| formula | space group | theory | calculated smallest direct gap [eV] |
|---|---|---|---|
| Cd5ZnS4Se2 | Pmm2 | RS-DDH | 2.103 |
| marcasite FeS2 | - | HSEsol | 2.999 |